DFT results

- (001) Ba2Si surface in #62, 14.9 Å thin film: r2SCAN+D3(BJ) surface energy σ 0.55 J m-2